{"compound": "amorphous InGaZnO4 (cooled at 3 K/ps)", "system": "O atom (bonded to 1 In and 2 Ga at 1.88 to 2.14 Å), defect-free, quenched sample 5", "method": "r²SCAN", "remark": "such values missed their lab check; a learned potential made the glass", "¹⁷O quadrupolar coupling constant C_Q [MHz]": 3.42, "EFG asymmetry parameter η": 0.52}